Simulation summary

| Compound | Space group | Case | Method | Remark | Result | measured |
|---|---|---|---|---|---|---|
| rubidium calcium fluoride | P4/mbm | - | HISS+SOC | - | calculated widest gap near the Fermi level 9.880 eV; calculated gap between filled and empty levels 9.880 eV | RbCaF3 (perovskite, Pm-3m): band gap 10.8 eV (impurity luminescence excitation spectrum) |
| Ti₅TaIr₂ | P4̄m2 | ruthenium on the iridium site, substitution level 1/8 | PBEsol | - | substitution energy 1.23 eV | - |
| Ti₆Ru₅Ir | Immm | (001) slab, slab thickness = 12.9 Å | HISS | - | work function 4.62 eV | - |
| CaMnSb2 | P4/nmm | (101) surface, 4.0 Å film | PBEsol | not the ground state; doubtful | spin polarisation near the Fermi level -13.91 % | - |
| Sc₃GeS₂ | P3̄m1 | (112̄0) slab, slab thickness = 7.4 Å | r2SCAN+SOC | - | density of states within about 0.2 eV of the Fermi level 0.477 states/eV per atom | - |
| Zn₃CdGa₂N₂O₄ | P1 | - | HSE06 | - | density 5.996 g/cm³; mean distance to the nearest neighbour 1.941 Å; lattice constant a 5.320 Å; lattice constant b 5.660 Å; lattice constant c 5.702 Å; mean distance from Zn to its 4 nearest neighbours 2.021 Å | - |
| TaSn₃S₈ | P2/m | phosphorus on the sulfur site (site 1 of 4), substitution level 1/16 | HSE06+D3(BJ) | - | substitution energy 2.36 eV | - |
| Pt5In | P-62m | Ag substituting for Pt (next to 2 In and 10 Pt), 1 in 30 | r2SCAN | - | density of states within about 0.4 eV of the Fermi level 0.905 states/eV per atom | - |
| chalcopyrite CuAlSe2 | I-42d | Ru substituting for Cu, 1 in 8 | AM05 | - | net spin moment of the cell 3 μB; largest spin moment on one atom 2.017 μB | - |
| ScZr₄N₄ | I4/m | (001) slab, slab thickness = 4.5 Å | r2SCAN+SOC | - | work function 2.50 eV | - |
| W₃Mo₂S₅Se₅ | Cm | sheet, 2-layer-thick film | rVV10 | doubtful | ionization energy 5.16 eV | - |
| Hf₅Ti₅Ge₆ | Amm2 | neutral hafnium vacancy (next to 5 Ge, 6 Hf and 4 Ti), periodic cell with 32 atoms | r2SCAN | - | mean outward shift of the defect site's first shell of neighbours -0.025 Å; largest shift of a host atom 0.142 Å | - |
| TiTaNi2Si2 | Amm2 | - | PBEsol | - | density of states within about 0.4 eV of the Fermi level 0.637 states/eV per atom | - |
| Ba6HfO8 | Fm-3m | neutral Ba vacancy, 30-atom cell | r2SCAN | - | mean outward shift of the defect site's first shell of neighbours 0.190 Å; largest shift of a host atom 0.207 Å | - |
| Fr₅HF₄ | I4/m | - | HSE12+SOC | - | calculated band gap 4.04 eV | - |
| TiAl₃Ir₄Co₁₆ | P4̄3m | - | PBEsol+DMFT | - | largest lasting moment of a d shell in the paramagnet 0.712 μB; largest instantaneous moment of a d shell 1.597 μB; mass enhancement of the quasiparticles 1.942 | - |
| CrB-type nickel monoboride | - | bromine on the boron site, substitution level 1/12 | r2SCAN | - | lattice constant a 3.045 Å; lattice constant b 7.469 Å; lattice constant c 3.055 Å; mean distance from the doped site to its 2 nearest neighbours 2.292 Å; change in volume per atom 9.992 % | - |
| Co5GeSi4 | P4/m | (101) surface, 9.7 Å film | LDA | - | density of states within about 0.2 eV of the Fermi level 0.746 states/eV per atom | - |
| GeBi₄Te₇ | P3̄m1 | iridium on the bismuth site (site 2 of 2), substitution level 1/12 | r2SCAN+rVV10 | - | lattice constant a 4.330 Å; lattice constant c 24.09 Å; mean distance from the doped site to its 6 nearest neighbours 2.716 Å; change in volume per atom -2.101 % | - |
| Sc4GeS3 | I4/mmm | - | PBEsol | without LO-TO splitting | highest zone-center phonon 320 cm⁻¹ | - |
| Y₂VPO₈ | I4̄m2 | fluorine on the oxygen site (next to 1 P), substitution level 1/24 | r2SCAN | - | substitution energy 1.07 eV | - |
| ZrTiN | Pmn2₁ | (100) slab, slab thickness = 6.3 Å | LDA | - | work function 2.72 eV | - |
| V₄Ru₄Ni₅ | I4/m | - | r2SCAN | - | volume 12.3 Å³ per atom | - |
| Ru6NiCu2Al5 | P4mm | - | rev-vdW-DF2 | doubtful: it includes the strain energy of another functional's geometry | formation energy -0.31 eV per atom | - |
| BaCaZn | P4/mmm | (110) slab, slab thickness = 5.5 Å | r2SCAN | - | surface energy 0.44 J/m² | - |
| IGZO | R3m | chromium on the indium site, substitution level 1/4 | PBEsol+DMFT | - | largest lasting moment of a d shell in the paramagnet 2.972 μB; largest instantaneous moment of a d shell 3.098 μB | - |
| YZr₂Zn | P4mm | - | HSE06 | - | density of states within about 0.2 eV of the Fermi level 0.791 states/eV per atom; mean Fermi velocity 2.482 10⁵ m/s | - |
| In₂GaTe₂Se | I4mm | - | PBEsol | - | calculated band gap 0.00 eV | - |
| Sr₂Ti₂Bi₂OF₂ | I4/mmm | (100) slab, slab thickness = 6.1 Å | HSE06 | doubtful: this k-mesh is coarse for a metal | work function 2.73 eV | - |
| Zr4MnRh3 | P4/mmm | (110) surface, 6.8 Å film | PBEsol | - | surface energy 1.87 J/m² | - |
| PdNiGa | P4/nmm | - | SCAN+rVV10 | - | density of states within about 0.4 eV of the Fermi level 0.598 states/eV per atom | - |
| Ti₅WZn₂ | I4/mmm | (100) slab, slab thickness = 6.8 Å | r2SCAN | - | mean distance to the nearest neighbour 2.671 Å; distance between the film's outermost nuclei 4.626 Å; shortest distance between two atoms 2.595 Å | - |